Computed values

crystal	symmetry	functional	remark	result
Ni5Cu2Zn5	C2/m	r2SCAN meta-GGA	-	ρλ figure of merit along the worst transport axis 15.4 ×10⁻¹⁶ Ω m²
La3CTe	Pnma	r2SCAN+rVV10	metallic, and in good metals electrons carry most of the heat	B/G 1.76; longitudinal sound velocity 3.76 km s⁻¹; sound velocity v_T (shear mode) 2.14 km s⁻¹; Debye velocity 2.38 km s⁻¹; Debye temperature (Θ_D) 234 K; lower limit of lattice thermal conductivity 0.49 W/mK